Relaxed structures from a DFT study of one Si atom on free-standing graphene with a six-atom hole (one ring) whose 6 rim atoms are replaced by O

They can include metastable forms, forms that only their symmetry keeps from distorting, and reference structures, such as a clean host or a free molecule. Many lattices were held, and may come from another functional. Learned potentials proposed many of the starting structures, and made any amorphous part.

A sheet (60 C, 6 O and 1 Si atoms), relaxed in r2SCAN+rVV10:
67
Lattice="14.7365 0 0 -7.3683 12.7622 0 0 0 14" pbc="T T F"
O 5.21 11.072 6.193
C 5.029 9.844 6.787
O 7.396 9.815 6.836
C 6.213 9.122 6.977
C 3.739 9.242 7.103
C 8.609 9.205 7.095
C 4.917 7.081 7.249
C 3.703 7.818 7.224
C 6.167 7.751 7.205
C 8.617 7.792 7.232
C -4.929 9.94 7.181
O -4.929 11.333 7.16
C 3.619 0.7 7.335
C 4.901 5.66 7.329
C 2.462 7.105 7.31
C 7.392 7.06 7.267
C 9.834 7.093 7.333
C -3.682 7.81 7.329
C 1.249 7.821 7.31
C -3.699 9.227 7.277
C -1.226 9.239 7.335
C 1.271 9.256 7.314
C -2.461 9.938 7.304
C 2.513 9.978 7.294
C -2.487 11.364 7.306
C -3.738 12.054 7.269
C 6.099 0.714 7.406
O 2.419 1.411 7.355
C 4.861 1.402 7.384
C 2.409 2.805 7.388
C 4.874 2.828 7.392
C 1.196 3.518 7.436
C 3.636 3.531 7.375
C 6.103 3.537 7.41
C 1.223 4.947 7.406
C 3.661 4.949 7.357
C 6.122 4.959 7.369
C 8.596 4.97 7.422
C -2.451 5.678 7.438
C 0 5.678 7.406
C 2.446 5.67 7.359
C 7.367 5.664 7.357
C 9.82 5.674 7.417
C -2.443 7.104 7.375
C 0.011 7.097 7.356
C -1.223 7.812 7.353
C 0.017 9.951 7.353
C -0.002 11.36 7.387
C -1.253 12.063 7.369
C 8.569 0.733 7.529
C 7.332 1.433 7.467
O -0.021 2.839 7.511
C 7.342 2.84 7.458
C -1.23 3.533 7.53
C 8.579 3.56 7.481
C -1.232 4.957 7.457
C 11.056 4.974 7.474
C 2.493 11.408 7.518
C 1.233 12.077 7.479
C 9.774 1.473 7.597
C 12.277 2.847 7.615
C 9.799 2.878 7.551
C 11.053 3.567 7.557
C 10.975 0.782 7.731
O 12.212 1.472 7.739
Si 5.501 11.69 7.807
C 3.677 12.175 7.789

A sheet (60 C, 6 O and 1 Si atoms, net moment 2 μB), relaxed in r2SCAN+rVV10:
67
Lattice="14.7365 0 0 -7.3683 12.7622 0 0 0 14" pbc="T T F"
O 2.451 1.386 5.843
O 12.284 1.385 5.849
C 4.903 2.799 5.842
C 7.367 2.799 5.846
C 9.831 2.799 5.844
C 3.666 3.504 5.846
C 6.128 3.508 5.843
C 8.605 3.508 5.843
C 11.068 3.504 5.848
C 6.133 4.937 5.844
C 8.6 4.936 5.844
C 7.367 5.657 5.845
C 3.648 0.672 5.853
C 6.127 0.676 5.857
C 8.607 0.676 5.858
C 11.085 0.672 5.856
C 4.891 1.372 5.851
C 7.367 1.39 5.853
C 9.843 1.372 5.853
C 2.442 2.772 5.864
C 12.293 2.772 5.866
C -1.238 3.484 5.919
C 1.235 3.484 5.918
C -1.232 4.907 5.901
C 1.23 4.907 5.901
C 3.676 4.923 5.856
C 11.057 4.923 5.857
C -2.454 5.63 5.872
C -0.001 5.627 5.912
C 2.451 5.63 5.872
C 4.914 5.642 5.851
C 9.82 5.642 5.851
C -0.001 7.044 5.896
C -2.456 7.061 5.873
C 2.453 7.061 5.873
C 4.917 7.073 5.856
C 7.367 7.074 5.85
C 9.817 7.073 5.856
C -3.694 7.78 5.864
C -1.235 7.764 5.885
C 1.233 7.764 5.885
C 3.692 7.78 5.864
C 6.137 7.798 5.854
C 8.596 7.797 5.854
C -3.711 9.199 5.865
C -1.242 9.193 5.878
C 1.239 9.193 5.879
C 3.708 9.199 5.865
C 6.154 9.224 5.857
C 8.579 9.224 5.856
C -4.938 9.928 5.859
C -2.469 9.902 5.87
C -0.001 9.902 5.878
C 2.466 9.902 5.87
C 4.935 9.928 5.861
O 7.367 9.909 5.854
O -4.923 11.321 5.856
C -2.48 11.328 5.865
C -0.001 11.31 5.87
C 2.477 11.328 5.866
O 4.92 11.321 5.859
C -3.724 12.028 5.859
C -1.242 12.024 5.865
C 1.24 12.024 5.866
C 3.721 12.027 5.861
O -0.001 2.782 6.052
Si 0.002 2.011 8.158

A sheet (60 C, 6 O and 1 Si atoms), relaxed in r2SCAN+rVV10:
67
Lattice="14.7365 0 0 -7.3683 12.7622 0 0 0 14" pbc="T T F"
Si 6.888 11.474 6.144
O 5.342 10.979 6.301
C 5.001 9.883 7.104
O 7.356 9.886 7.143
C 3.709 9.263 7.306
C 3.694 7.836 7.442
C 6.127 9.146 7.37
C 8.63 9.229 7.369
C -4.923 9.959 7.414
C 2.479 9.978 7.438
O -4.935 11.346 7.377
C 3.625 0.714 7.503
O 2.423 1.419 7.513
C 4.868 1.415 7.543
C 2.413 2.818 7.545
C 3.659 4.958 7.55
C -0.006 5.68 7.541
C 2.443 5.679 7.535
C -2.453 7.104 7.529
C 0.001 7.097 7.499
C 2.454 7.114 7.489
C 4.905 7.091 7.515
C 7.379 7.078 7.536
C 9.822 7.103 7.529
C -3.69 7.817 7.51
C -1.234 7.814 7.502
C 1.236 7.823 7.462
C 6.149 7.767 7.525
C 8.6 7.812 7.476
C -3.696 9.234 7.476
C -1.235 9.241 7.492
C 1.25 9.254 7.455
C -2.465 9.946 7.48
C 0.002 9.953 7.497
C -2.489 11.372 7.477
C -0.01 11.363 7.527
C -3.729 12.074 7.455
C -1.256 12.07 7.516
C 6.105 0.721 7.551
C 8.581 0.729 7.62
C 7.345 1.435 7.593
O -0.013 2.841 7.609
C 4.88 2.838 7.564
C 7.348 2.841 7.602
C 9.814 2.853 7.643
C -1.231 3.53 7.627
C 1.198 3.525 7.571
C 3.64 3.541 7.552
C 6.109 3.544 7.586
C 8.59 3.55 7.617
C 11.062 3.551 7.65
C -1.237 4.952 7.578
C 1.22 4.955 7.552
C 6.122 4.967 7.582
C 8.596 4.968 7.594
C 11.055 4.966 7.603
C -2.456 5.676 7.571
C 4.898 5.669 7.556
C 7.365 5.673 7.575
C 9.818 5.676 7.581
C 2.488 11.412 7.631
C 1.223 12.077 7.595
C 9.815 1.437 7.652
C 12.287 2.816 7.687
C 11.019 0.705 7.753
O 12.263 1.449 7.785
C 3.708 12.103 7.856

A sheet (60 C, 6 O and 1 Si atoms), relaxed in r2SCAN+rVV10:
67
Lattice="14.7365 0 0 -7.3683 12.7622 0 0 0 14" pbc="T T F"
O 5.218 10.635 5.946
Si 5.091 12.271 6.158
C 5.053 9.697 6.91
C 3.763 9.176 7.267
O 7.405 9.835 7.321
C 2.541 9.959 7.343
C 6.216 9.116 7.398
C 1.299 9.245 7.494
C 2.541 11.406 7.476
C 3.753 12.223 7.477
C 1.272 7.81 7.589
C 3.722 7.788 7.587
C -1.199 9.233 7.641
C 8.618 9.216 7.582
C -4.909 9.942 7.629
C 0.049 9.944 7.586
O -4.899 11.336 7.584
C 0.035 7.091 7.675
C 2.48 7.087 7.666
C -1.2 7.806 7.684
C -3.676 9.227 7.697
C -2.433 9.933 7.666
C -2.452 11.359 7.682
C 0.038 11.352 7.657
C -3.703 12.05 7.682
C -1.214 12.056 7.727
C 1.284 12.065 7.678
C 3.655 0.694 7.767
C 6.137 0.704 7.825
O 2.453 1.402 7.788
C 4.897 1.394 7.841
O 0 2.833 7.836
C 2.437 2.796 7.82
C 1.221 3.509 7.82
C 1.245 4.937 7.788
C 3.686 4.94 7.843
C -1.209 4.956 7.834
C 0.024 5.673 7.761
C 2.468 5.657 7.777
C -2.422 7.104 7.772
C 4.936 7.07 7.753
C 9.85 7.102 7.844
C -3.661 7.812 7.771
C 6.174 7.762 7.755
C 8.629 7.805 7.77
C 8.614 0.719 7.871
C 11.027 0.787 7.87
C 7.373 1.42 7.913
C 4.906 2.819 7.901
C 12.304 2.85 7.945
C -1.204 3.532 7.879
C 3.665 3.521 7.86
C 11.078 4.978 7.945
C -2.429 5.677 7.852
C 4.925 5.652 7.872
C 9.84 5.682 7.947
C 7.402 7.074 7.861
C 9.815 1.464 7.994
O 12.248 1.464 7.964
C 7.374 2.83 7.996
C 6.132 3.53 7.969
C 8.606 3.559 8.038
C 11.079 3.568 7.998
C 6.146 4.955 7.958
C 8.616 4.975 7.999
C 7.385 5.672 7.961
C 9.83 2.873 8.054

A sheet (60 C, 6 O and 1 Si atoms, net moment 2 μB), relaxed in r2SCAN+rVV10:
67
Lattice="14.7365 0 0 -7.3683 12.7622 0 0 0 14" pbc="T T F"
C 11.03 0.769 6.527
O 12.255 1.446 6.529
C 3.596 12.181 6.456
C 8.579 0.725 6.643
C 9.798 1.455 6.604
C 12.288 2.83 6.607
C 9.81 2.861 6.63
C 11.063 3.552 6.633
C 6.104 0.708 6.715
O 2.423 1.405 6.747
C 4.867 1.399 6.726
C 7.341 1.426 6.677
O -0.015 2.831 6.674
C 2.413 2.801 6.73
C 4.88 2.822 6.716
C 7.348 2.832 6.677
C -1.224 3.524 6.66
C 1.201 3.512 6.71
C 3.642 3.524 6.73
C 6.109 3.531 6.7
C 8.587 3.548 6.665
C -1.23 4.947 6.704
C 1.225 4.942 6.73
C 3.663 4.942 6.741
C 6.124 4.951 6.717
C 8.599 4.961 6.696
C 11.06 4.963 6.681
C -2.449 5.668 6.71
C 0.003 5.669 6.736
C 4.903 5.651 6.746
C 7.37 5.658 6.722
C 9.823 5.668 6.706
C -2.445 7.095 6.747
C -0.015 11.351 6.738
C 2.463 11.387 6.653
C -1.257 12.057 6.744
C 1.213 12.069 6.677
C 3.624 0.698 6.757
C 2.449 5.664 6.751
C 0.01 7.087 6.769
C 2.463 7.099 6.788
C 4.913 7.071 6.792
C 7.39 7.058 6.767
C 9.831 7.091 6.754
C 6.162 7.744 6.798
C -3.681 7.805 6.765
C -1.224 7.803 6.767
C 1.247 7.81 6.799
C 3.707 7.815 6.833
C 8.61 7.797 6.801
C -3.693 9.221 6.792
C -1.229 9.229 6.773
C 1.261 9.242 6.798
C -4.922 9.94 6.838
C -2.46 9.932 6.783
C 0.011 9.941 6.766
C 2.497 9.959 6.812
O -4.93 11.332 6.85
C -2.489 11.358 6.779
C -3.732 12.055 6.795
C 6.171 9.12 6.931
C 3.737 9.243 6.927
C 8.621 9.216 6.879
O 7.374 9.865 7.026
C 5.03 9.858 7.12
O 5.273 11.119 7.544
Si 6.817 11.886 7.505
